Crystal; Space group; System; Functional; Calculated energy band gap [eV]; experiment
Li2N2C2SO; Pm; -; DSH; 7.27; -
LiAgVF6; P312; -; GGA-PBEsol; 0.00; -
K2AlF6; P-3m1; P = 5 GPa; LDA; 0.00; -
kesterite-type Cu2ZnSnSe4; -; shear strain of +1.5% between the [100] and [001] directions; GGA-PBEsol; 0.00; unstrained Cu2ZnSnSe4 (I-4): band gap 1.0 eV (direct)